formula	space group	system	functional	remark	result
amorphous indium gallium zinc oxide with an atomic ratio of In:Ga:Zn = 5:1:6	-	O atom (bonded to 3 In and 1 Zn at 2.00 to 2.24 Å), defect-free, quenched sample 1	LAK on r²SCAN geometries	such values missed their lab check; a learned potential made the glass	¹⁷O quadrupolar coupling constant C_Q -1.94 MHz
Ni adatom on Ta(110)	-	-	RPBE	the same calculation in r2SCAN+rVV10 missed its lab check on metal adatoms	adatom binding energy relative to the free atom (negative = bound) -4.561 eV
hexagonal aluminium nitride (AlN)	P63mc	substitutional Sb on the N site at the (11-20) prismatic stacking fault, with a shift of 1/2[1-101], charge 0	HSE06 on r²SCAN geometries	not checked against measurements	ΔE_seg (site adjacent to the fault plane, nearest position, negative = segregation favored) -1.436 eV
rutile tin(IV) oxide	-	aluminum atom occupying a tin lattice site, charge -1, no free-carrier scattering, 1e20 defects/cm³	PBEsol (partly with r²SCAN force constants) + T-matrix and Boltzmann transport	the same calculation in r2SCAN missed its lab check on dopants that give free carriers; the defect's scattering is probably a little low	κ_lat perpendicular to c at room temperature 28.0 W/(m·K); c-axis lattice thermal conductivity κL at room temperature 39.0 W/(m·K)
O on Se's site in free-standing monolayer WSe2 (2H) under 2% biaxial compression	-	-	rev-vdW-DF2	a lower bound, as the guest's own compounds aren't counted; not checked against measurements	ΔEf, neutral charge state, W-rich, O supplied by O2 gas -2.88 eV; ΔEf, neutral charge state, Se-rich, O supplied by O2 gas -2.16 eV
H-covered Si0.75Ge0.25(001) 2×1 surface, epitaxially strained by −1.0% to match Si	-	reaction BH3(g) + H* → BH2* + H2(g) (exchange with a surface group; the two bonds swap partners) at a surface Si atom, 2.36 nm² cell	r²SCAN+rVV10	not checked against measurements; one random arrangement of the alloy; other bonds change too	ΔE_rxn from the separated reactants to the separated products -0.15 eV
cubic scandium sesquioxide	Ia-3	defect pair of a fluorine atom occupying an oxygen lattice site and a hydrogen interstitial, in its lowest form at each charge	DD-r²SCAN	not checked against measurements	lowest principal elastic dipole moment at charge 0 (positive sign: defect expands the lattice) 3.5 eV; middle principal value of the elastic dipole tensor Pij at q = 0 (positive = expands the crystal) 4.9 eV; highest principal component of the elastic dipole tensor, P_max (charge state 0, positive for expansion of the host) 6.4 eV
interstitial H atom in the vicinity of the a-HfO2/a-InGaZn4O7 interface	-	0.5 Å into the amorphous InGaZn4O7 from interface 2, bonded to 1 O at charge +1, bonded to 2 Zn at charge -1	HSE06	one site in one model; one charge is only metastable; the glass itself may hold the carrier; its depth differs with its charge; this method missed its lab check	defect level (+1/-1) above EV of a-InGaZn4O7 3.32 eV; thermodynamic transition level (+1/-1), energy below the conduction band minimum of amorphous InGaZn4O7 -0.84 eV; defect level (+1/-1) above EV of a-HfO2 3.34 eV; thermodynamic transition level (+1/-1), energy below the conduction band minimum of amorphous HfO2 2.22 eV